Calculated properties

When TaCo2 (Fd-3m) (+1.5% biaxial strain in the (001) plane) is calculated with WC, the mean density of states in a window of roughly ±0.2 eV centred on E_F is 1.420 states/eV per atom, the spin polarisation in the vicinity of the Fermi level is -17.92 % and the maximum spin magnetic moment on a single atom is 0.318 Bohr magnetons. When WPd2Ag (P4/mmm) (at 16 GPa) is calculated with hybrid DFT (HSE06), the mean density of states in a window of roughly ±0.2 eV centred on E_F is 0.675 states/eV per atom and the mean magnitude of the group velocity on the Fermi surface is 4.725 10⁵ m/s. When BaPd2Sb2 (I4/mmm) is calculated with WC, the mean density of states in a window of roughly ±0.2 eV centred on E_F is 0.424 states/eV per atom. When Hf2Ir2Co2InGa (P-4m2) is calculated with DFT (r2SCAN), the mean density of states in a window of roughly ±0.2 eV centred on E_F is 0.289 states/eV per atom, the spin polarisation in the vicinity of the Fermi level is 81.88 % and the maximum spin magnetic moment on a single atom is 1.326 Bohr magnetons. When Pt2FePd (Imm2) (on the lattice of Pt2FeCo) is calculated with HSEsol, the mean density of states in a window of roughly ±0.2 eV centred on E_F is 0.360 states/eV per atom, the spin polarisation in the vicinity of the Fermi level is -29.66 % and the maximum spin magnetic moment on a single atom is 3.615 Bohr magnetons. When Ta5WTi4 (P4/mmm) (at 3 GPa) is calculated with DFT (r2SCAN), the mean density of states in a window of roughly ±0.2 eV centred on E_F is 1.683 states/eV per atom. When MgPt2Al (P4/mmm) (+1% uniaxial strain along [001]) is calculated with DFT-PBEsol, the mean density of states in a window of roughly ±0.2 eV centred on E_F is 0.263 states/eV per atom, the mean magnitude of the group velocity on the Fermi surface is 8.037 10⁵ m/s, the energy difference ΔE with respect to the unstrained lattice is 0.524 meV/atom and the uniaxial stress (tension positive) is 1.323 GPa. We ran mBEEF on Ca2ZnSi (Fm-3m) and found that its mean density of states in a window of roughly ±0.2 eV centred on E_F is 0.190 states/eV per atom and its mean magnitude of the group velocity on the Fermi surface is 4.002 10⁵ m/s. We ran HISS on Y4PdAu2Zn (R-3m) (-1% uniaxial strain along [11-20]) and found that its mean density of states in a window of roughly ±0.2 eV centred on E_F is 0.419 states/eV per atom. When Hf3Au5 (P4/mmm) is calculated with DFT (r2SCAN), the mean density of states in a window of roughly ±0.2 eV centred on E_F is 0.481 states/eV per atom. We ran DFT (r2SCAN) on AgCu8 (I4/mmm) and found that its mean density of states in a window of roughly ±0.2 eV centred on E_F is 0.272 states/eV per atom and its ΔE (vs. P-31m phase) is -9.67 meV/atom. We ran optB88-vdW on ZrTaW2C4 (C2/m) (at 3 GPa) and found that its mean density of states in a window of roughly ±0.2 eV centred on E_F is 0.244 states/eV per atom. We ran MS-B86bl on MgCdSTe (Amm2) and found that its mean density of states in a window of roughly ±0.2 eV centred on E_F is 0.136 states/eV per atom. When InTe (Pm-3m) (at 6 GPa) is calculated with DFT (LDA), the mean density of states in a window of roughly ±0.2 eV centred on E_F is 0.599 states/eV per atom and the mean magnitude of the group velocity on the Fermi surface is 8.775 10⁵ m/s. We ran DFT (r2SCAN) on CsRb3Pb2Sb4 (Amm2) (on the lattice of CsRb3Pt2Sb4) (remark: doubtful) and found that its mean density of states in a window of roughly ±0.2 eV centred on E_F is 0.738 states/eV per atom. When ordered Sn0.5Ge0.125Si0.375 (P3m1) is calculated with DFT (r2SCAN), the mean density of states in a window of roughly ±0.2 eV centred on E_F is 0.221 states/eV per atom. When Si5C3 (P-4m2) is calculated with hybrid DFT (HSE06) (remark: doubtful: the k-mesh, or the interpolation on it, may be too coarse), the mean density of states in a window of roughly ±0.2 eV centred on E_F is 0.057 states/eV per atom. We ran DFT-PBEsol on BaRu2Ga5 (Immm) (+1% biaxial strain in the (001) plane) and found that its mean density of states in a window of roughly ±0.2 eV centred on E_F is 0.640 states/eV per atom, its energy difference ΔE with respect to the unstrained lattice is 1.505 meV/atom and its average in-plane stress (tensile positive) is 1.287 GPa. When TiCo2PtSi5 (P3m1) is calculated with DFT (LDA), the mean density of states in a window of roughly ±0.2 eV centred on E_F is 0.455 states/eV per atom. We ran DFT-PBEsol on Fe5Sn (P-3m1) (-4.5% biaxial strain in the (0001) plane) and found that its mean density of states in a window of roughly ±0.2 eV centred on E_F is 0.747 states/eV per atom, its spin polarisation in the vicinity of the Fermi level is -28.09 %, its maximum spin magnetic moment on a single atom is 2.345 Bohr magnetons and its average in-plane stress (tensile positive) is -18.70 GPa. When PbTe (Pm-3m) is calculated with hybrid DFT (HSE06), the mean density of states in a window of roughly ±0.2 eV centred on E_F is 0.411 states/eV per atom and the mean magnitude of the group velocity on the Fermi surface is 6.869 10⁵ m/s. We ran vdW-DF-cx on MoAu5 (P-62m) (+2% biaxial strain in the (0001) plane) and found that its mean density of states in a window of roughly ±0.2 eV centred on E_F is 0.624 states/eV per atom, its spin polarisation in the vicinity of the Fermi level is 14.45 % and its maximum spin magnetic moment on a single atom is 0.692 Bohr magnetons. We ran hybrid DFT (HSE06) on Mn3Fe3Pt2Ni2 (P4mm) (at 3 GPa) and found that its mean density of states in a window of roughly ±0.2 eV centred on E_F is 0.300 states/eV per atom, its spin polarisation in the vicinity of the Fermi level is -27.72 % and its maximum spin magnetic moment on a single atom is 4.061 Bohr magnetons. When InGa4P2N2Sb (Cm) (at 7.5 GPa) is calculated with DFT (r2SCAN), the mean density of states in a window of roughly ±0.2 eV centred on E_F is 0.100 states/eV per atom.